crystal & space group & case & method & remark & result \\
\hline
β-Ga2O3 & C2/m & Li on Ga's site next to S on O's site, charge 0, on the Ga site with 4 O at 1.84 to 1.87 Å and the O site with 3 Ga at 1.84 to 1.94 Å, atom: Li with 4 O at 1.81 to 2.34 Å, 1 S at 2.52 Å and 1 Ga at 2.58 Å, part of the defect & HSE06 ΔSCF on r²SCAN geometries & such values missed their lab check, which had only other elements & ΔE$_B$(Li 1s) relative to Li_Ga (q = -2) 0.92 eV \\
rock-salt magnesia & - & pair made of a Li-for-Mg substitution and a B-for-Mg substitution, charge 0, atom: Li with 6 O at 2.00 to 2.24 Å and 1 B at 2.43 Å, part of the defect & PBEsol ΔSCF on r²SCAN geometries & such values missed their lab check, which had only other elements & ΔE$_B$(Li 1s) relative to Li_Mg (q = -1) 0.62 eV \\